FeBi2O6 (P42/mnm), As substituting for Bi, 1 in 8 by GAM → density of states within about 0.4 eV of the Fermi energy 0.158 states/eV per atom, degree of spin polarisation around E_F -38.15 %, total magnetic moment per cell 16.86 μ_B, maximum spin magnetic moment on a single atom 3.881 μ_B